Calculated properties

With PET-MAD-S 1.6 (machine-learned potential), we obtain for Cd substituting for Sc in Sc2GaN3 (space group Cmc21) (1 in 12) a substitution energy E$_{sub}$ of 5.3 eV. With r²SCAN, we obtain for a Cl-for-O substitution (next to 1 Al) in hexagonal In$_{2}$ScAlO$_{6}$ (space group P$\bar{6}$m2) (1 out of 18) (remark: doubtful: it includes the strain energy of another functional's geometry) a substitution energy E$_{sub}$ of 5.0 eV. With PBEsol, we obtain for N substituting for O (2-fold site) in ZnWO4 (space group P2/c) (1 in 16) a substitution energy E$_{sub}$ of 4.8 eV. Calculations on a Li-for-Mg substitution in CsCl-type MgSc (1 out of 16) with PBEsol yield a substitution energy E$_{sub}$ of 0.6 eV.